With PET-OMat-S (machine-learned potential), we obtain for AsGa3InN3 [#156] a lowest optical phonon frequency at Γ (imaginary shown as negative) of 59.41 cm-1.
With r²SCAN, we obtain for ScBN2 [P3m1] an atomic volume of 10.2 A^3/atom.
With PET-OMAD-S (machine-learned potential), we obtain for NbTaW2 [#216] (6 GPa) a lowest optical phonon frequency at Γ (imaginary shown as negative) of 153.3 cm-1.
Calculations on Ga4InN4Sb [#160] with MACE-MPA-0 (machine-learned potential) yield an elastic tensor component C44 of 0.74 GPa and a ν_VRH of 0.359.
Calculations on Au8Mg3Pd [#115] (keeping the Mg3PdCu8 lattice) with revPBE yield a DOS within ~0.4 eV of EF of 0.244 states/eV per atom.
Calculations on Cu2SSe [P-6m2] with GGA-PBE yield an atomic volume of 19.1 A^3/atom.
With GGA-PBEsol, we obtain for Ge3Pt5Si2Ti5 [#160] (biaxially strained by +1.2% in the (0001) plane) an a of 4.211 Å, a c-axis length of 50.55 Å, a density of 9.553 g/cm3, an average nearest-neighbor distance ⟨dNN⟩ of 2.531 Å, a minimum first-shell distance around Ti of 2.500 Å and a largest Ti–ligand distance in the first coordination shell of 2.586 Å.
With GGA-PBEsol, we obtain for Ba4Nb2O9 [#176] (biaxially strained by +1.6% in the (0001) plane) a computed minimum vertical band gap of 3.662 eV.